We ran r2SCAN meta-GGA on hexagonal actinium(III) chloride in P6_3/m, no. 176 (fixed AcBr3 cell) and found that its harmonic mean of the directional hole effective masses is 1.911 m0.

We ran PBE+D3 on cubic In4SbAs3 in P-43m, no. 215 (remark: doubtful: the k-mesh, or the interpolation on it, may be too coarse) and found that its Vickers hardness HV from an empirical formula is 3.002 GPa, its longitudinal acoustic velocity (polycrystalline average) is 3.719 km/s, its S-wave velocity of the polycrystalline material is 1.915 km/s and its Debye temperature ΘD from the average sound velocity is 203.6 K.

When Hf2N2O in Cmc21 is calculated with GGA-PBE, the theoretical Eg is 3.32 eV.

We ran GGA-PBEsol on a nanosheet of vanadium(IV) selenide and found that its DOS near EF (about ±0.2 eV) is 0.695 states/eV per atom, its spin polarisation in the vicinity of the Fermi level is -12.83 % and its largest atomic spin magnetic moment is 0.300 μ_B.

When rhombohedral ScBi2FeO6 in R3, no. 146 ((0001) in-plane biaxial strain of +1%, no out-of-plane cell relaxation) is calculated with GGA-PBE, the largest atomic spin magnetic moment is 3.926 μ_B, the E_strained − E_unstrained is 2.030 meV per atom and the average in-plane stress (tensile positive) is 2.644 GPa.

When monoclinic hafnium zirconate in P2_1/c, no. 14 is calculated with optB86b-vdW (remark: doubtful: it includes the strain energy of another functional's geometry), the ΔHf is -3.70 eV per atom.

When monoclinic Pt2SeTe3 in Pm, no. 6 is calculated with r2SCAN+rVV10, the theoretical Eg is 0.00 eV.

When orthorhombic Ti8CN3 in C222, no. 21 is calculated with DFT-LDA, the cell volume per atom is 12.3 Å^3/atom.

We ran SevenNet-0 (machine-learned potential) on HfNbSi2O8 in I-4 and found that its lowest zone-center optical phonon frequency (negative if imaginary) is 132.3 1/cm.

When AuGaSeTe in R3m (+0.5% biaxial strain in the (0001) plane) is calculated with SevenNet-0 (machine-learned potential), the E_strained − E_unstrained is 0.380 meV per atom and the average in-plane stress (tensile positive) is 0.429 GPa.

We ran GGA-PBE on rhombohedral Ga5PAs4 in R3m, no. 160 (biaxially strained by +0.5% in the (0001) plane) and found that its lattice parameter a is 4.050 Å, its lattice parameter c is 49.25 Å, its ρ_calc is 4.837 g/cm3, its mean distance to the closest neighbouring atom is 2.461 Å, its shortest P nearest-neighbour distance is 2.389 Å and its largest P–ligand distance in the first coordination shell is 2.452 Å.

We ran PET-OMat-S (machine-learned potential) on cubic TiMoPt4 in F-43m, no. 216 and found that its cell volume per atom is 16.6 Å^3/atom.

When tetragonal Ca2CoO2Cl2 in I4/mmm, no. 139 is calculated with GGA-PBEsol (remark: doubtful), the DOS near EF (about ±0.2 eV) is 0.460 states/eV per atom.

When orthorhombic Mn2FePtNi4 in Pmm2, no. 25 is calculated with r2SCAN meta-GGA, the magnetization M is 1.64 Bohr magnetons per atom.

When orthorhombic Fe3O5 in Amm2, no. 38 (under +1.5% shear between [010] and [100]) is calculated with GGA-PBE (remark: doubtful), the DOS near EF (about ±0.4 eV) is 0.727 states/eV per atom.

We ran optB88-vdW on TiS in P63/mmc (+1% uniaxial strain along [0001]) and found that its theoretical Eg is 0.00 eV.

We ran AM05 on cubic In3GaAs4 in P-43m, no. 215 and found that its bulk modulus is 58 GPa.

When orthorhombic silicon(IV) oxide in Pna2_1, no. 33 (under +1.5% shear between [100] and [010]) is calculated with HSE06 hybrid DFT, the theoretical Eg is 7.42 eV. In experiments on unstrained SiO2 (phase not stated), the band gap is 9.0 eV (300 K).

When orthorhombic Ti4SiC in Imma, no. 74 is calculated with GGA-PBE, the cell volume per atom is 15.8 Å^3/atom.

We ran GGA-PBE on a nanosheet of SnSc2Se4 (remark: doubtful) and found that its conduction band minimum below the vacuum level is 5.46 eV.

We ran RPBE+U on orthorhombic SnSiO4 in Cmmm, no. 65 and found that its harmonic mean of the directional hole effective masses is 1.465 m0.

We ran GGA-PBEsol on monoclinic SnSi2O6 in C2, no. 5 and found that its lattice parameter a is 9.188 Å, its unit-cell edge length b is 4.853 Å, its lattice parameter c is 5.676 Å, its ρ_calc is 3.554 g/cm3, its mean distance to the closest neighbouring atom is 1.659 Å and its conventional unit cell angle β is 90.77 °.

When IrPt2NiSi4 in Pm (+1% biaxial strain in the (010) plane) is calculated with GGA-PBEsol, the lattice parameter a is 5.434 Å, the unit-cell edge length b is 3.462 Å, the lattice parameter c is 5.955 Å, the ρ_calc is 11.17 g/cm3, the mean distance to the closest neighbouring atom is 2.371 Å and the shortest Pt nearest-neighbour distance is 2.406 Å.

We ran PET-MAD-S 1.6 (machine-learned potential) on a sheet of Sb2Te3 (-1% biaxial strain in its plane) and found that its lowest zone-center optical phonon frequency (negative if imaginary) is 47.93 1/cm.